titanium ruthenium oxide (TiRuO4) (Cmmm), (0 1 0)-oriented surface | DFT (r2SCAN) | surface energy σ: 0.88 J m⁻²
ZnInAsTe (Pmn21) | evGW0 | calculated band-gap energy: 1.40 eV